At the r²SCAN ΔSCF level, Ag_Zn in SeZn (charge -1, atom: Zn with 4 Se at 2.40 to 2.47 Å, 4.0 Å from the defect) (remark: such values missed their lab check, which had only other elements) shows a core-level Zn 2p binding-energy shift (relative to the perfect crystal) of -0.41 eV, an initial-state part of the Zn 2p shift (relative to the perfect crystal) of -0.40 eV and a final-state (screening) part of the Zn 2p shift (relative to the perfect crystal) of -0.01 eV. At the r²SCAN ΔSCF level, a Zn atom (with a share of the trapped electrons; neighbours O at 1.93 and 2.05 Å; nearest metal Zn at 2.37 Å; 1.65 Å from the defect) at an O vacancy with one H 3.2 Å away (charge -1; as H on metal; the missing O was bonded to 4 Zn; the metals nearest to the vacant site are Zn at 1.5 Å, Zn at 1.6 Å, Zn at 2.0 Å, Zn at 2.7 Å and Zn at 3.2 Å) in amorphous In-Zn oxide (In:Zn = 1:3) (remark: not checked against measurements; a learned potential made the glass; it may ionize in a larger cell; metals trap two of the electrons, and in HSE06 such forms are almost never as stable as charge +1; without the cell's charged background, about 0.2 eV higher per unit of positive charge) shows a core-level Zn 2p binding-energy shift (relative to its element's mean in the defect-free film) of 0.26 eV. According to HSE06 ΔSCF on r²SCAN geometries, a Zn atom (with a share of the trapped electrons; neighbours O at 1.92, 1.94 and 2.01 Å; nearest metal Zn at 2.47 Å; 4.43 Å from the defect) at interstitial H (charge -1; as a hydroxyl; nearest metals Ga at 2.2 Å, Ga at 2.5 Å, Zn at 2.6 Å, Zn at 2.6 Å and Zn at 2.9 Å) in amorphous Ga-Zn-O with Ga:Zn = 1:5 (remark: not checked against measurements; a learned potential made the glass; it may ionize in a larger cell; metals trap two of the electrons, and in HSE06 such forms are almost never as stable as charge +1; without the cell's charged background, about 0.2 eV higher per unit of positive charge) has a core-level Zn 2p binding-energy shift (relative to its element's mean in the defect-free film) of -0.27 eV. According to HSE06 ΔSCF on r²SCAN geometries, a Zn atom (neighbours O at 1.97, 2.10, 2.12 and 2.14 Å; H at 1.65 Å; nearest metal Zn at 2.67 Å; 1.65 Å from the defect) at an O vacancy holding one H (charge -1; as H on metal; the missing O was bonded to 1 In and 3 Zn; nearest metals In at 1.6 Å, Zn at 2.0 Å, Zn at 2.0 Å, Zn at 2.2 Å and Zn at 3.1 Å) in amorphous In-Ga-Zn oxide (In:Ga:Zn = 2:1:3) (remark: not checked against measurements; a learned potential made the glass; it may ionize in a larger cell; metals trap two of the electrons, and in HSE06 such forms are almost never as stable as charge +1; without the cell's charged background, about 0.2 eV higher per unit of positive charge) has a core-level Zn 2p binding-energy shift (relative to its element's mean in the defect-free film) of -0.17 eV. According to r²SCAN ΔSCF, a Zn atom (neighbours O at 1.96, 2.03, 2.09, 2.19 and 2.42 Å; nearest metal Zn at 2.79 Å) in amorphous Ga-Zn oxide (Ga:Zn = 1:2) (defect-free, quenched sample 7) (remark: not checked against measurements; a learned potential made the glass) has a core-level Zn 2p binding-energy shift (relative to its element's mean in the defect-free film) of 0.29 eV. According to LAK ΔSCF on r²SCAN geometries, a Zn atom (neighbours O at 1.91, 1.91, 2.09 and 2.21 Å; nearest metal Ga at 3.12 Å; 2.15 Å from the defect) at an O vacancy (charge +2; the missing O was bonded to 2 In and 1 Zn; nearest metals Zn at 2.2 Å, In at 2.3 Å, In at 2.4 Å, Zn at 2.7 Å and In at 3.0 Å) in amorphous In-Ga-Zn-O (In:Ga:Zn = 3:1:2) (remark: not checked against measurements; a learned potential made the glass; includes a lasting rearrangement of the glass; without the cell's charged background, about 0.2 eV higher per unit of positive charge) has a core-level Zn 2p binding-energy shift (relative to its element's mean in the defect-free film) of 0.15 eV. According to HSE06 ΔSCF, a Zn atom (bonded to 4 O at 1.98 to 2.22 Å; 2.5 Å from the defect's centre; 1.2 Å into the amorphous Al2O3 from the interface) at N on O's site with added H (charge +5; spin moment 1 μB; 1.1 Å into the amorphous InGaZn4O7 from the interface) in a stack of amorphous Al2O3 on amorphous InGaZn4O7 (remark: atoms' shifts narrowly missed their lab check; one small model of the interface; the mean of any spin-split line; includes a wider rearrangement of the stack; atoms move off their sites) has a core-level Zn 2p binding-energy shift (relative to the same atom without the defect) of 2.14 eV. At the LAK ΔSCF on r²SCAN geometries level, a Zn atom (neighbours O at 1.94, 2.03 and 2.05 Å; H at 1.64 Å; nearest metal Ga at 3.15 Å; 1.64 Å from the defect) at interstitial H (charge -1; as H on metal; nearest metals Zn at 1.6 Å, Ga at 1.9 Å, Ga at 3.0 Å, Ga at 3.1 Å and Ga at 3.2 Å) in amorphous In-Ga-Zn oxide (In:Ga:Zn = 1:2:1) (remark: not checked against measurements; a learned potential made the glass; usually not the lowest form at this charge; without the cell's charged background, about 0.2 eV higher per unit of positive charge) shows a core-level Zn 2p binding-energy shift (relative to its element's mean in the defect-free film) of -0.15 eV. According to r²SCAN ΔSCF, a Zn atom (with a share of the trapped electrons; neighbours O at 1.93, 2.00 and 2.05 Å; nearest metal Zn at 2.59 Å; 1.72 Å from the defect) at an O vacancy (charge 0; the missing O was bonded to 1 In and 3 Zn; nearest metals Zn at 1.7 Å, Zn at 1.7 Å, Zn at 1.7 Å, In at 2.5 Å and In at 3.4 Å) in amorphous In-Zn-O with In:Zn = 1:5 (remark: not checked against measurements; a learned potential made the glass) has a core-level Zn 2p binding-energy shift (relative to its element's mean in the defect-free film) of 0.02 eV. At the r²SCAN ΔSCF on HSE06 geometries level, a Zn atom (bonded to 5 O at 2.00 to 2.27 Å; bonded to the added O; 5.8 Å into the amorphous InGa3Zn2O8 from the interface) at interstitial O (charge 0; 6.4 Å into the amorphous InGa3Zn2O8 from the interface) in a stack of amorphous Al2O3 film on amorphous InGa3Zn2O8 (remark: atoms' shifts narrowly missed their lab check; one small model of the interface; includes a wider rearrangement of the stack; atoms move off their sites) shows a core-level Zn 2p binding-energy shift (relative to the same atom without the defect) of -0.11 eV. At the r²SCAN ΔSCF level, a Zn atom (neighbours O at 1.93, 1.96, 1.99 and 2.04 Å; nearest metal Ga at 2.97 Å; 2.04 Å from the defect) at an O vacancy (charge +2; the missing O was bonded to 1 In and 2 Zn; nearest metals Zn at 2.0 Å, In at 2.2 Å, Zn at 2.4 Å, Ga at 2.7 Å and Ga at 2.7 Å) in a-InGaZnO4 (remark: not checked against measurements; a learned potential made the glass; without the cell's charged background, about 0.2 eV higher per unit of positive charge) shows a core-level Zn 2p binding-energy shift (relative to its element's mean in the defect-free film) of 0.01 eV. According to HSE06 ΔSCF on r²SCAN geometries, a Zn atom (neighbours O at 1.96, 2.03 and 2.03 Å; H at 1.68 Å; nearest metal Zn at 2.87 Å; 1.68 Å from the defect) at two interstitial H from a split H2 (charge 0; as one H on metal and a hydroxyl; the metals nearest to either H are Zn at 1.7 Å, Zn at 1.8 Å, In at 2.7 Å, Zn at 2.7 Å and Zn at 2.7 Å) in amorphous In-Ga-Zn oxide (In:Ga:Zn = 5:1:6) (remark: not checked against measurements; a learned potential made the glass) has a core-level Zn 2p binding-energy shift (relative to its element's mean in the defect-free film) of 0.20 eV.